ordered AlP0.25As0.75 (space group No. 115), +3% (001) biaxial strain by PBEsol+D3(BJ) -> computed minimum direct band gap 0.980 eV
ScCu2YO4 (space group No. 164) by PBEsol -> C33 331.8 GPa, C44 15.65 GPa, Poisson's ratio (Hill) 0.371, polycrystalline longitudinal sound velocity 6.187 km s⁻¹, shear sound speed (polycrystalline) 2.800 km s⁻¹, Debye temperature derived from elastic moduli 391.7 K
ordered Mg0.75Cd0.25O (space group No. 65) by r2SCAN -> maximum first-shell bond length around cadmium 2.282 angstrom
ScAlSi (space group No. 139), using the ScAlGe cell parameters by r2SCAN -> ρ(300 K) 23.5 uOhm cm
GaAl3BP5 (space group R3m) by PBEsol -> volume per atom 18.6 Å³ per atom
ordered Sc0.75In0.25N (space group No. 12) by HSE06 -> computed band-gap energy 2.04 eV
Ba3SrZn2S6 (space group No. 8) by PBEsol -> electron effective mass 0.47 mₑ
InAl5P6 (space group R3) by SCAN -> electron effective mass 0.33 mₑ
Mg2YSi2 (space group No. 123), +1.6% (001) biaxial strain by PET-OMAD-S (machine-learned potential) -> lowest optical phonon frequency at Γ (imaginary shown as negative) 133.2 cm⁻¹
Rh2AgIn (space group No. 123) by HSE03 -> density of electronic states g(E) within roughly 0.2 eV on either side of the Fermi level 0.581 states/eV per atom, mean magnitude of the group velocity on the Fermi surface 5.611 10⁵ m/s
B3N2P (space group No. 119) by PBEsol -> C33 567.9 GPa, C44 293.6 GPa, Poisson's ratio (Hill) 0.148, Vickers hardness HV from an empirical formula 38.23 GPa, polycrystalline longitudinal sound velocity 13.56 km s⁻¹, shear sound speed (polycrystalline) 8.720 km s⁻¹
Ta5MoN6 (space group No. 44) by PBEsol -> lowest optical phonon frequency at Γ (imaginary shown as negative) 110.0 cm⁻¹, electron-phonon coupling strength λ 0.294, electronic mean free path ℓ at 300 K 11.18 nm
Ni4Zn3Al (space group I4/mmm), on the lattice of Pt4Zn3Al by r2SCAN -> lowest optical phonon frequency at Γ (imaginary shown as negative) 100.3 cm⁻¹
AlB2N2P (space group No. 156) by r2SCAN+D3(BJ) -> volume per atom 10.3 Å³ per atom
SrPdF6 (space group No. 225) by DD-RSH-CAM -> computed band-gap energy 9.22 eV
YPO2S (space group P3m1) by PBEsol -> ΔEf -1.79 eV atom⁻¹
Rh2ZnAl (space group No. 225), +1% [001] uniaxial strain by HISS -> volume per atom 13.1 Å³ per atom
Ba5Te3SSe (space group No. 8), sheared by +5.4% between the [001] and [010] axes by r2SCAN -> strain energy per atom 9.847 meV per atom, shear stress 1.455 GPa
BaSnF6 (space group No. 166) by PBEsol -> ΔEf -3.09 eV atom⁻¹
In3Ga2AlP2As4 (space group P1) by PBEsol+D3(BJ) -> energy of mixing ΔE_mix (reference states: Ga5AlP2As4 and In5AlP2As4, both in space group R3) 5.134 meV per atom
Sr2Fe2OS2Cl2 (space group I4/mmm), -1% uniaxial strain along [001] by MACE-MPA-0 (machine-learned potential) (remark: without LO-TO splitting) -> maximum zone-center phonon frequency (no LO-TO splitting) 283 cm⁻¹
SrPt3Al2 (space group No. 191) by PBEsol -> ΔEf -1.01 eV atom⁻¹
HfZrMoGa (space group No. 99) by r2SCAN -> density of electronic states g(E) within roughly 0.2 eV on either side of the Fermi level 0.565 states/eV per atom, mean magnitude of the group velocity on the Fermi surface 4.357 10⁵ m/s, direction-averaged Drude plasma frequency 4.205 eV, ħω_p,ab 4.589 eV, unscreened plasma frequency along c 3.306 eV, directionally averaged resistivity–mean free path product 13.95 10⁻¹⁶ Ω m²
Cu3TaSe3Te (space group No. 160) by TM -> volume per atom 22.5 Å³ per atom
Ca2O2BrCl (space group C2/m) by r2SCAN+D3(BJ) -> computed band-gap energy 3.51 eV
Zr3Se2S (space group No. 155) by WC -> ΔEf -1.58 eV atom⁻¹
Na3LiSr2Se4 (space group No. 8) by PBEsol -> ε(0) 10.2
PtGeSi (space group No. 44) by OFR2 -> volume per atom 16.1 Å³ per atom
FeCo2Pd (space group No. 99) by AM05 -> ΔEf 0.03 eV atom⁻¹
MgAl4As4Se (space group No. 160) by PBEsol -> ε(0) 10.9
ScV3Ru4 (space group No. 123) by AM05 (remark: doubtful: it includes the strain energy of another functional's geometry) -> ΔEf -0.28 eV atom⁻¹
Si7C (space group No. 8) by r2SCAN -> ΔEf 0.21 eV atom⁻¹